Simulation summary

[DFT-PBE] EuTl3 [Pm-3m]: highest magnetic moment on any atom = 6.87 μB, magnetization = 0.00 T, magnitude of the spin polarization at the Fermi level = 0.0 %, energy gain of the FM state over the most stable alternative spin configuration = -9 meV per magnetic atom
[r2SCAN+U] lithium ferrite [Imma]: highest magnetic moment on any atom = 3.94 μB, magnetization = 0.40 T, energy gain of the FM state over the most stable alternative spin configuration = -235 meV per magnetic atom; vs observed: LiFe5O8 (P4332): saturation magnetisation 0.39 T (saturation)
[DFT-r2SCAN] SrEuMgWO6 [F-43m]: highest magnetic moment on any atom = 6.76 μB, magnetization = 0.66 T, energy gain of the FM state over the most stable alternative spin configuration = 4 meV per magnetic atom
[r2SCAN+U] NaTl2VCl6 [C2/m]: highest magnetic moment on any atom = 1.75 μB, magnetization = 0.00 T, energy gain of the FM state over the most stable alternative spin configuration = -1 meV per magnetic atom
[DFT-r2SCAN] Cs2K2IrO4 [C2/m]: highest magnetic moment on any atom = 1.16 μB, magnetization = 0.00 T, energy gain of the FM state over the most stable alternative spin configuration = -6 meV per magnetic atom
[r2SCAN+U] Mn2Fe2O5 [Cmcm]: highest magnetic moment on any atom = 4.15 μB, magnetization = 0.00 T, energy gain of the FM state over the most stable alternative spin configuration = -163 meV per magnetic atom
[r2SCAN+U] Cu2CrO5 [I4_1/a]: highest magnetic moment on any atom = 0.58 μB, magnetization = 0.00 T, energy gain of the FM state over the most stable alternative spin configuration = -18 meV per magnetic atom
[DFT-PBE] CoCrO3 [R-3]: highest magnetic moment on any atom = 2.10 μB, magnetization = 0.00 T, energy gain of the FM state over the most stable alternative spin configuration = -119.6 meV per magnetic atom